Calculated properties

orthorhombic BrClCuLi<sub>4</sub>N (Imm2) / DFT (r2SCAN) / V/N 16.4 A^3/atom
orthorhombic ordered RaZn<sub>2</sub>As<sub>0.5</sub>P<sub>1.5</sub> (Amm2) / PET-MAD-S 1.6 (machine-learned potential) / V/N 23.0 A^3/atom
ScBiS3 (P21/m) / r²SCAN+rVV10+SOC / V/N 25.4 A^3/atom
Ba4GeP (P4/mmm) / DFT (r2SCAN) / V/N 40.4 A^3/atom
monoclinic C<sub>3</sub>IN (P2<sub>1</sub>/m), external pressure of 6 GPa / HSE06+D3 / V/N 16.2 A^3/atom
orthorhombic AsCaMgPSr (Cmc2<sub>1</sub>) / DFT (r2SCAN) / V/N 25.6 A^3/atom
CuPt-ordered In<sub>0.5</sub>Al<sub>0.5</sub>P (R3m), external pressure of 6 GPa / BEEF-vdW / V/N 21.9 A^3/atom
cubic NiTeZn (F-43m) / r²SCAN+rVV10 / V/N 17.4 A^3/atom
cubic ordered La<sub>3</sub>Sn<sub>0.5</sub>Si<sub>0.5</sub>C (Fm-3m) / LAK / V/N 28.8 A^3/atom
monoclinic ordered ScAl<sub>0.25</sub>Ga<sub>0.75</sub> (Cm), external pressure of 20 GPa / DFT (LDA) / V/N 15.6 A^3/atom
monoclinic OTe<sub>5</sub>Zn<sub>6</sub> (Pm) / hybrid DFT (HSE06) / V/N 25.8 A^3/atom
trigonal CN<sub>4</sub>Ru<sub>2</sub>W<sub>3</sub> (P3m1) / DFT (r2SCAN) / V/N 10.4 A^3/atom